DFT results

r²SCAN predicts that a Ga–vacancy defect pair (Ga(Si)–V(C)) in 4H-carborundum (in its lowest form at each charge) (remark: not checked against measurements) has a (+/0) thermodynamic transition level above the valence band edge of 1.66 eV, a shift per unit pressure of the (+1/0) defect level measured from the valence band edge, E_T − E_V of -1 meV/GPa and a d[E_C − ε(+1/0)]/dP of 3 meV/GPa.